## Mn6N [#12], (010) facet, top layer 2 Mn, then 2 Mn and, on the other side, top layer Mn2N, then 2 Mn
r²SCAN results
average surface energy: 1.69 J m-2
mean direction-averaged surface stress (tensile positive): 0.8 N/m

## In4SbAs3 [P-43m], (111) surface, ending in half a plane of In over In and, on the other side, ending in half a plane of In over SbAs3
r²SCAN+rVV10 results
average surface energy: 0.84 J m-2
mean direction-averaged surface stress (tensile positive): 0.9 N/m